According to r2SCAN meta-GGA, vanadium incorporated on the Nb sublattice in B-niobium pentoxide in No. 15 has a μ_V in the PAW sphere at defect charge state q = -3 of 1.98 μB.